A substitutional Rh impurity at the Hf site (Rh_Hf) in monoclinic HfO2 (No. 14) (spin-polarized, total moment 1 μB at charge state -4 and 0 μB at charge state -5) was studied in HISS (remark: one charge is never the lowest (negative U); this method missed its lab check), where its transition level above valence band (-4/-5) equals 5.99 eV and its transition level below conduction band (-4/-5) equals 0.59 eV.